With r²SCAN+rVV10, we obtain for the reaction MoO2(acac)2 → C10H13MoO6* + H* (by C-H scission; MoO2(acac)2 = bis(acetylacetonato)dioxomolybdenum) at a full inhibitor layer of (dimethylamino)trimethylsilane (bound by SiMe3(NMe2) → SiC5H14N* + ½ H2; 2.0 per nm²), less one molecule per cell, on bare Mo(110) slab (supercell area of 1.54 nm²) a transition-state Bader charge of the reacting Mo atom of 0.24 e, a transition-state Bader charge of the reacting C atom of -0.13 e and a transition-state Bader charge of the reacting H atom of -0.18 e.